N2O adsorbed on Si(111), with one H on each top Si atom, coverage 0.87 per nm², reacted: split into N2 (unbound) and O (on Si), 1 N-O bond opened by RPBE-D3//r2SCAN+rVV10 (remark: not checked against measurements; other products may be lower) → reactive adsorption energy from the gas (negative if exothermic) -3.18 eV
ZrCl₄ adsorption complex on an amorphous SiO₂ surface carrying Si-CH₃ groups (4.1 groups/nm²), coverage 0.69 per nm², reacted: split into ZrCl3 (on O) and Cl (on Si), 1 Zr-Cl bond opened by HSE06-D3//r2SCAN+rVV10 (remark: not checked against measurements; one small patch, and a learned potential made the glass; other products may be lower) → reactive adsorption energy from the gas (negative if exothermic) -1.54 eV